Simulation summary

β-Ge3N4 (P63/m), at 10 GPa by r2SCAN+D3(BJ)-ATM → εs 9 [experiment: Ge3N4 (amorphous): static permittivity = 8 (CVD film)]
Ga₂In₂N₃As (Cm) by HSE06 → density of electronic states g(E) within roughly 0.2 eV on either side of the Fermi level 0.092 states/eV per atom
LaY2NC2 (P-3m1), +2% biaxial strain in the (0001) plane by r2SCAN-L → mean atomic volume 17 A^3/atom
Y₂Tl₂SSe₃ (P3m1) by LDA → formation enthalpy -1.4 eV atom⁻¹
Mg₂AlGeP (P2₁/m) by PBEsol+D3(BJ) → density of electronic states g(E) within roughly 0.2 eV on either side of the Fermi level 0.119 states/eV per atom
AgAu₂PS₄ (I4̄2m) by HISS → calculated min. direct gap 1.797 eV
Sc2CuGa (P4/mmm) by SG4 → compression modulus 92 GPa
Sc₂Te₂O₆ClF (Pm) by SevenNet-l3i5+D3(BJ) (machine-learned potential) (remark: without LO-TO splitting) → highest optical phonon frequency at Γ 821 1/cm
RhNiSi₂ (P4mm) by SevenNet-l3i5 (machine-learned potential) (remark: doubtful: it relaxed to a cell whose proportions differ from the given one's by over 8%) → mean atomic volume 13 A^3/atom
LaCuSn (P6₃mc), at the lattice parameters of LaAuSn by r2SCAN (remark: without LO-TO splitting) → highest optical phonon frequency at Γ 141 1/cm
Cd₄SSe₂Te (P4̄m2) by PET-OMAD-S (machine-learned potential) → formation enthalpy -0.5 eV atom⁻¹
BaIrNiCu (R3m), +1.6% biaxial strain in the (0001) plane by r2SCAN → lattice constant a 4.304 Å, lattice parameter c 16.10 Å, mass per unit volume 8.711 g/cc, mean NN distance 2.599 Å, distance from nickel to the closest atom in its first coordination shell 2.491 Å, maximum first-shell bond length around nickel 2.535 Å